Calculated properties

1. PuSi2 (I41/amd): r²SCAN interband contribution to ε_2 at 3 eV 14, interband contribution to ε_2 at 5 eV 12
2. Sc3Mg2Pd3 (No. 193): r²SCAN interband contribution to ε_2 at 3 eV 8.5, interband contribution to ε_2 at 5 eV 6.8
3. V4MoMn (P4/mmm): r²SCAN interband contribution to ε_2 at 0.5 eV 105, interband contribution to ε_2 at 0.75 eV 68, interband contribution to ε_2 at 1 eV 32, interband contribution to ε_2 at 1.25 eV 32, interband contribution to ε_2 at 1.5 eV 37, interband contribution to ε_2 at 2 eV 31
4. LiCo5S8 (No. 216): r²SCAN interband contribution to ε_2 at 3 eV 10, interband contribution to ε_2 at 5 eV 4.9